trigonal Ta3W2CN4 (space group P3m1, trigonal)
functional: PBEsol
bulk elastic modulus: 376 GPa